DFT (PBEsol) run on Y,F-codoped polar orthorhombic ZrO2 (Pca2₁) with Y on 6.25% of cation sites and F on 3.12% of anion sites, fully relaxed at zero stress, one Zr30Y2O62F2 special quasirandom structure, uniform switching path that exchanges the polar and spacer layers (remark: the same calculation in r2SCAN+rVV10 missed its lab check; real films switch at far lower fields) finished: E_c (intrinsic, max. path slope, forward) = 10.0 MV/cm, backward-switching intrinsic E_c, from the steepest gradient of the energy–polarization path = 6.4 MV/cm
B2GP-PLYP-D3(BJ)//ωB97X-D3(BJ) run on gas-phase ion-pair formation e⁻ + HfCp(OMe) → HfCp⁺ + OCH3⁻ + e⁻ (remark: not checked against measurements; a ground state's spin is unsure) finished: E_th (thermochemical, 0 K) = 9.82 eV
HSE06 hybrid DFT run on zinc-blende SiGe, B_Si-V_Si associate, ordered phase of the alloy, minimum-energy defect configuration at each q (remark: the spin is unsure; the pair may not be bound; not checked against measurements) finished: E(-/2-) - E_VBM = 0.85 eV, dε(-1/-2)/dP, referenced to the VBM = -13 meV/GPa, ∂(E_CBM − ε(-1/-2))/∂P = -5 meV/GPa
scalar-relativistic LDA run on two-atom system of uncharged Cu and Pd in free space, lowest-energy state found, with respect to the isolated atoms (remark: not checked against measurements) finished: pair potential V(r) at r = 0.3 Å = 8397.2 eV, pair potential V(r) at r = 0.35 Å = 5637.1 eV, pair potential V(r) at r = 0.4 Å = 3905.0 eV, pair potential V(r) at r = 0.45 Å = 2804.9 eV, pair potential V(r) at r = 0.5 Å = 2043.3 eV, pair potential V(r) at r = 0.6 Å = 1061.7 eV
RPBE//rev-vdW-DF2 run on NH2N* dissociation into NH2* and N* on the N-terminated ε-TaN(10-11) surface (remark: not checked against measurements) finished: surface reaction energy ΔE, each adsorbate in its own cell = -2.16 eV
HSE06 hybrid DFT run on tetragonal (P42/nmc) Hf0.5Zr0.5O2 with S on 3.12% of the anion sites, zero pressure, one Hf16Zr16O62S2 SQS (remark: not checked against measurements; the tetragonal cell is distorted, and is tetragonal only on average) finished: shortest cell edge in the pseudocubic setting = 5.120 Å, middle pseudocubic lattice parameter = 5.135 Å, longest cell edge in the pseudocubic setting = 5.286 Å
RPBE at r2SCAN's lattice run on β-Si3N4 (P63/m), Hf on Si's site next to P on Si's site, charge -1, C1 but nearly Cs symmetry (remark: the structure may be metastable in r2SCAN) finished: d_min(P–N) at the defect = 1.629 Å
transition-state theory on r2SCAN+rVV10 run on amorphous Si4O5N2, one H2 molecule (remark: not checked against measurements; a learned potential made the glass; uncertain by an order of magnitude or more; a real film may be far more permeable; in some cells the top is approximate, as no saddle converged) finished: log10 of the permeability coefficient in mol/(m·s·Pa) at infinite dilution and 25 °C, median over 5 simulation cells = -24.5, log10 of the permeability coefficient in mol/(m·s·Pa) at infinite dilution and 200 °C, median over 5 simulation cells = -20.2, log10 of the permeability coefficient in mol/(m·s·Pa) at infinite dilution and 400 °C, median over 5 simulation cells = -18.0, log10 of the permeability coefficient in mol/(m·s·Pa) at infinite dilution and 900 °C, median over 5 simulation cells = -15.7
r2SCAN meta-GGA run on substitutional Mg on an In site with added H near the amorphous HfO2/amorphous In3GaZn2O8 interface, depth in a-In3GaZn2O8 = 3.2 Å, relative to interface 1 (remark: one site in one model; not checked against measurements) finished: E_reaction (passivation, H2 reservoir) at E_F = E_midgap of amorphous In3GaZn2O8, negative for exothermic = -1.51 eV
ωB97M-V//r2SCAN+rVV10 run on fluorinated (0001)-oriented alpha-phase Al2O3, fluorine areal density 10.2×10¹⁴ cm⁻², reaction Al* + 3 F* + 2 Zn(C2H5)2(g) → Al vacancy + AlF(C2H5)2(g) + 2 ZnF(C2H5)(g) at a top Al atom (originally bonded to 3 F and 3 O), rebuilt surface structure, A_cell = 1.37 nm² (remark: r2SCAN+rVV10 missed its lab check on which materials etch; the starting site has a lower form; the surface has many rebuilt forms, and lower ones may exist) finished: overall reaction energy per atom removed = 5.93 eV
scalar-relativistic ωB97M-V run on an isolated pair of neutral Ag and Cd atoms, lowest electronic state found, relative to the separate atoms (remark: not checked against measurements) finished: pair potential V(r) at r = 1.4 Å = 48.16 eV, pair potential V(r) at r = 1.5 Å = 31.19 eV, pair potential V(r) at r = 1.6 Å = 20.09 eV, pair potential V(r) at r = 1.8 Å = 8.084 eV, pair potential V(r) at r = 2 Å = 2.939 eV, pair potential V(r) at r = 2.2 Å = 0.769 eV
harmonic transition-state theory on RPBE//rev-vdW-DF2 run on reaction Rh(C2H4)2(Cp)* → Rh(C2H4)(Cp)* + C2H4* on Rh(111) precovered with 5.1 H per nm², 1.57 nm² surface supercell (remark: a lower path, on which other bonds change too, may exist; any barrier to entering the layer is left out; only an estimate, as no saddle converged; may be too fast, as any rise to the separated fragments isn't counted) finished: log10 of the unblocked reaction probability per gas-surface encounter at 300 °C (no blocking by the layer) = -13.5